Computed values

CuAgAu2 intermetallic in I4/mmm; r2SCAN meta-GGA; formation energy from the elements: -0.02 eV per atom
yttrium palladium germanide (YPdGe3) in Cmmm; r2SCAN meta-GGA; bare Drude plasma energy: 4.36 eV; smallest principal value of unscreened ħω_p: 2.46 eV; lowest volume plasmon energy E_p: 14.53 eV; solar absorptance α_s (opaque): 41 %; fraction of daylight transmitted by a 10-nm-thick film: 22 %; hyperbolic window width: 0.00 eV
rubidium uranium tin telluride (Rb2U2SnTe6) in C2/m; r²SCAN+rVV10; mean atoms-in-molecules (AIM) basin volume for Rb: 30.8 Å3; mean atoms-in-molecules (AIM) basin volume for U: 23.2 Å3; mean atoms-in-molecules (AIM) basin volume for Sn: 25.9 Å3; mean atoms-in-molecules (AIM) basin volume for Te: 49.0 Å3
Sm3(BO3)S3 in P-1; r2SCAN meta-GGA; B/G: 2.07; P-wave velocity V_P: 5.30 km s⁻¹; shear wave velocity: 2.87 km s⁻¹; average elastic wave velocity v_m: 3.21 km s⁻¹; T_D: 368 K; minimum lattice thermal conductivity: 0.92 W m-1 K-1
U(BH4)4 in Cmcm; r²SCAN+rVV10; m_e* along b: 3.8 m_0; a-axis electron effective mass: 4.2 m_0; electron effective mass m_e* along the c direction: 20 m_0
NbVMnNi9 intermetallic in R3m; r2SCAN meta-GGA; resistivity–mean free path product along the worst axis: 56.1 ×10⁻¹⁶ Ω m²; current spin polarization: 28 %
yttrium bismuth plutonium oxide (YBi2PuO8) in C2/m; r2SCAN meta-GGA; hole effective mass at 14° from the c axis: 1.2 m_0; m_h at 14° to the (100) plane normal: 2.5 m_0; b-axis hole mass m_h,b: 4.7 m_0
zirconium aluminum silicide (Zr2Al3Si2) in C2/m; r2SCAN meta-GGA; rigidity modulus: 75.2 GPa; Young's modulus E: 188 GPa; ν: 0.25; mass per unit volume: 4.54 g/cm3; bulk modulus: 127 GPa; elastic anisotropy index Aᵁ: 0.29